Calculated properties

Ga₃N₂As (P3m1, trigonal), +2% biaxial strain in (101̄0), no Poisson relaxation by AM05 → DOS within ~0.4 eV of EF 0.102 states/eV per atom
zinc-blende gallium(III) arsenide, [110]–[001] shear strain: +2.25% by PBEsol → lowest zone-center optical phonon frequency (negative if imaginary) 260.6 cm^-1
phosphorus (R3̄m, rhombohedral) by HSE06+D3 → calculated minimum direct energy gap 4.098 eV; vs experimental value: P (A17, Cmce): band gap 0.3 eV
MgZnSSe (Pmm2) by PBEsol+D3(BJ) → atomic volume 22.0 A^3/atom